{"formula": "zinc-blende GaP", "case": "Mg interstitial defect (Mg_{i})", "xc": "DFT-r2SCAN", "Bader charge of the Mg atom in charge state +2 [e]": 1.65, "Bader charge of the Mg atom in charge state 0 [e]": 1.64}
{"formula": "orthorhombic GeSe", "case": "Mg interstitial defect (Mg_{i})", "xc": "r2SCAN+rVV10", "remark": "the guest may have taken a host atom's site; this charge state isn't settled", "Bader charge of the Mg atom in charge state 0 [e]": 1.62}
{"formula": "MgCl2(10-14)", "case": "top Mg atom (originally bonded to 5 Cl) carrying 1 OiPr (the surface has 1 Cl fewer), 1.56 nm² cell", "xc": "r2SCAN+rVV10", "QTAIM charge of the Mg atom [e]": 1.74, "Q_Bader(ligands, total) [e]": -0.89, "outward displacement of the Mg atom [Å]": -0.08, "shortest surface bond of the Mg atom [Å]": 2.38, "number of remaining Mg–surface bonds": 4}
{"formula": "cubic BAs", "case": "substitutional Mg on the B site (Mg_{B})", "xc": "DFT-r2SCAN", "Bader charge of the Mg atom in charge state -1 [e]": 1.56}
{"formula": "tetragonal SnO", "case": "substitutional Mg on the Sn site (Mg_{Sn})", "xc": "r2SCAN+rVV10", "Bader charge of the Mg atom in charge state 0 [e]": 1.73}
{"formula": "MgF2 surface with (110) orientation", "case": "top Mg atom (originally bonded to 5 F) carrying 1 H (the surface has 1 F fewer), lateral cell area of 1.58 nm²", "xc": "r2SCAN+rVV10", "remark": "a state may be metastable", "QTAIM charge of the Mg atom [e]": 1.78, "outward displacement of the Mg atom [Å]": 0.01, "shortest surface bond of the Mg atom [Å]": 1.92, "number of remaining Mg–surface bonds": 4}
{"formula": "YAl3N4", "sg": "Cm", "case": "substitutional Mg on the Al site (Mg_{Al}), ordered compound, not a random alloy, Wyckoff site 2a, 4 × N at d_avg = 1.95 Å", "xc": "DFT-r2SCAN", "Bader charge of the Mg atom in charge state +1 [e]": 1.69, "Bader charge of the Mg atom in charge state -1 [e]": 1.69}
{"formula": "Si2ON2", "sg": "Cmc21", "case": "Mg interstitial defect (Mg_{i})", "xc": "DFT-r2SCAN", "remark": "this charge state isn't settled", "Bader charge of the Mg atom in charge state -2 [e]": 1.75}